Simulation summary

gas-phase reaction Ru(allyl)2(cod) + H2 → Ru(allyl)H(cod) + propene, cod: 1,5-cyclooctadiene
functional: r2SCAN-D4//PBE0-D3(BJ)
remark: not checked against measurements; a species has a lower, rearranged form
heat of reaction at 298 K (ΔH, negative if exothermic): 55.0 kJ mol⁻¹

gas-phase reaction ZrCp2Cl2 → ZrCpCl2 + Cp
functional: ωB97M(2)//PBE0-D3(BJ)
remark: not checked against measurements
ΔH_rxn at 298 K: 384.2 kJ mol⁻¹

gas-phase reaction cyclo[C(CH3)(SiI3)CHCHCHCH] → MeCp + SiI3
functional: r2SCAN-D4//PBE0-D3(BJ)
remark: not checked against measurements
ΔH_rxn at 298 K: 225.6 kJ mol⁻¹

gas-phase reaction SnMe3(nBu) → SnHMe3 + C4H8, C4H8: 1-butene
functional: CCSD(T)//PBE0-D3(BJ)
remark: not checked against measurements
heat of reaction at 298 K (ΔH, negative if exothermic): 100.4 kJ mol⁻¹

the gas-phase silylation SiH2Cl2 + Si2H6 → SiH3SiH2Cl + SiH3Cl
functional: ωB97M-V//ωB97X-D3(BJ)
remark: not checked against measurements
heat of reaction ΔH at 298 K: 8.7 kJ mol⁻¹
Gibbs free energy change for the reaction at 100 °C and 1 bar: 4.6 kJ mol⁻¹
Gibbs free energy change for the reaction at 200 °C and 1 bar: 3.8 kJ mol⁻¹
Gibbs free energy change for the reaction at 300 °C and 1 bar: 3.0 kJ mol⁻¹
Gibbs free energy change for the reaction at 400 °C and 1 bar: 2.2 kJ mol⁻¹

the gas-phase ligand exchange RhCl(CO)2 + SiH(CH3)3 → RhH(CO)2 + SiCl(CH3)3
functional: PW6B95-D3(BJ)//ωB97X-D3(BJ)
remark: not checked against measurements
heat of reaction ΔH at 298 K: -29.8 kJ mol⁻¹

gas-phase reaction Zn(C2H5)(dmap) → Zn(C2H5) + dmap, dmap: 1-dimethylamino-2-propoxide
functional: RPBE//PBE0-D3(BJ)
remark: not checked against measurements
ΔH_rxn at 298 K: 292.7 kJ mol⁻¹

ligand redistribution NbF5(g) + SiH2Cl2(g) → NbHF4(g) + SiHCl2F(g)
functional: ωB97M-V//ωB97X-D3(BJ)
remark: not checked against measurements
heat of reaction ΔH at 298 K: 13.6 kJ mol⁻¹
Gibbs free energy change for the reaction at 100 °C and 1 bar: 8.2 kJ mol⁻¹
Gibbs free energy change for the reaction at 200 °C and 1 bar: 6.5 kJ mol⁻¹
Gibbs free energy change for the reaction at 300 °C and 1 bar: 4.8 kJ mol⁻¹
Gibbs free energy change for the reaction at 400 °C and 1 bar: 3.1 kJ mol⁻¹

gas-phase reaction Si(CH3)3(OCH(CH2N(CH3)2)(CH3)) → Si(CH3)3(OCHCH3) + CH3N(CH2)CH3
functional: ωB97M-V//PBE0-D3(BJ)
remark: not checked against measurements
ΔH_rxn at 298 K: 322.8 kJ mol⁻¹

the gas-phase reaction Si(CH3)3(OC(CF3)(CHC(CF3)(O))) → Hhfac + Si(CH2)(CH3)2, Hhfac: hexafluoroacetylacetone (enol)
functional: r2SCAN-D4//PBE0-D3(BJ)
remark: not checked against measurements
ΔH_rxn at 298 K: 287.3 kJ mol⁻¹

the gas-phase reaction CH2CCO → CH2C + CO
functional: r2SCAN+rVV10//PBE0-D3(BJ)
remark: not checked against measurements
ΔH_rxn at 298 K: 234.6 kJ mol⁻¹

gas-phase reaction TaHI4 → TaI3 + HI
functional: r2SCAN-D4//PBE0-D3(BJ)
remark: not checked against measurements
heat of reaction at 298 K (ΔH, negative if exothermic): 243.1 kJ mol⁻¹